Computed values

## 3C-silicon carbide [F-43m], Ge replacing C (Ge_{C}), charge state q = 0
PBEsol (partly with r2SCAN force constants) + T-matrix and Boltzmann transport results
remark: the same calculation in r2SCAN missed its lab check; may not be converged in the phonon mesh; rough, as it's largely extrapolated to long waves
phonon heat conductivity for 1 × 10²¹ defects per cubic centimeter at 300 K: 77.8 W m⁻¹ K⁻¹